DFT results

compound, case, theory, shortest bond from adsorbate O to surface Ti [angstrom]
H2O adsorbed on bare TiN(100), "coverage 0.86 per nm², intact", RPBE, 2.44